{"compound": "alpha-Zr", "system": "(0001)-oriented surface, 10.2 Å slab", "method": "GGA-PBEsol", "work function φ [eV]": 4.29, "lab value": "Zr (P63/mmc): work function 4.13 eV (compact iodide-process wire after prolonged annealing, thermionic emission)"}
{"compound": "CoSn2", "system": "(101) slab, thickness ~8 Å, Bi replacing the outermost Sn atoms", "method": "GGA-PBEsol", "work function φ [eV]": 4.11}
{"compound": "KBi2", "space_group": "Fd-3m", "system": "Cs substituting for K, 1 in 8", "method": "GGA-PBEsol", "remark": "doubtful: the k-mesh, or the interpolation on it, may be too coarse", "density of states within about 0.4 eV of the Fermi energy [states/eV per atom]": 0.289}
{"compound": "α-Sr2CrO4", "space_group": "I4/mmm, No. 139", "system": "(001)-oriented surface, 12.5 Å slab", "method": "r²SCAN", "work function φ [eV]": 2.97}